the gas-phase dissociative electron attachment e⁻ + Ru(C4H6) → Ru⁻ + 1,3-C4H6 (ligand: butadiene) was studied in r2SCAN-D4//ωB97X-D3(BJ) (remark: not checked against measurements; an atom's spin-orbit lowering may be too small), where its thermochemical threshold energy at 0 K equals 1.60 eV.

Within r2SCAN on HSE06 geometries, interstitial Mn in diamond cubic Si (space group Fd-3m) (charge +1, spin 2, about C3v symmetry) is found to have a net spin on all the Mn atoms of 3.51 electrons and a net spin on all the Si atoms of 0.49 electrons.

Within RPA@PBEsol on r2SCAN+rVV10 geometries, a bilayer of WSSe (S-W-Se from the bottom) on MoSe2 in AbA CbC stacking (sites lettered from the bottom, anions in capitals, strained to a common lattice) (remark: not checked against measurements; sensitive to the layer spacing, which this method didn't relax) is found to have an energy relative to AbA BaB stacking of 17.29 meV per unit cell.

Hf on In's site next to a vacancy of In in InGaZnO4 (space group P2/m) (Ga and Zn ordered in rows, charge -1, spin 1/2, on the In site with 6 O at a mean 2.19 Å and the In site with 6 O at a mean 2.19 Å, about C1 symmetry, nucleus: In with 6 O at 2.14 to 2.22 Å, 5.07 Å from the atom with the most spin) was studied in PBEsol on HSE06 geometries, where its net spin on the atom (in its Voronoi cell) equals 0.000 electrons.

Within ωB97M-V/SMD//B3LYP-D4, the second transition state in the aqueous cleavage of the Si-O bond of Si(OH)2-O in the ring Si(OH)2O(SiH2O) (a cluster model of strained SiO2) by water (helped by H3PO4) (3 further explicit waters, etchant at 1 mol/L, associative path; at this point: Si-O breaks and 3 H transfers) is found to have a Si-O Wiberg bond order (bond to the leaving group) of 0.35, an intrinsic atomic orbital charge on the central Si of 1.89 e and an intrinsic atomic orbital charge on the leaving O of -0.98 e.

the reaction Ti(N(CH3)2)2* + H* → Ti(N(CH3)2)* + HN(CH3)2* on Al-terminated Al3Ti(110) was studied in harmonic transition-state theory on RPBE//rev-vdW-DF2 (remark: the saddle is only one stage's, and another may be higher; DFT didn't follow the whole path), where its log10 of the forward rate constant in s⁻¹ (200 °C, per site at unit coverages) equals 0.9, its log10 of the forward rate constant in s⁻¹ (300 °C, per site at unit coverages) equals 3.2 and its log10 of the forward rate constant in s⁻¹ (400 °C, per site at unit coverages) equals 4.8.

Within CCSD(T)//ωB97X-D3(BJ), AlH(SH) → AlH + SH (gas phase) (remark: not checked against measurements) is found to have a bond dissociation energy at 0 K of 2.59 eV.

Within LDA on r2SCAN geometries, the (112) coherent twin boundary in wolfram (W) (space group Im-3m) (under 3% tensile strain along the plane's normal, counting the work against that constant stress) (remark: not checked against measurements) is found to have a fault energy of 592 mJ/m².